DFT results

With transition-state theory on r2SCAN+rVV10 with PBEsol's prefactor, we obtain for a single Pd adatom at a B step (with a triangular microfacet) of Rh(111) (remark: this method missed its lab check on barriers; the slab's magnetism may be an artefact) a rate per path of descending the step by a hop (25 °C) of 89 s⁻¹, a rate per path of descending the step by a hop (100 °C) of 10000 s⁻¹, a rate per path of descending the step by a hop (250 °C) of 2.2e+06 s⁻¹ and a rate per path of descending the step by a hop (400 °C) of 4.4e+07 s⁻¹.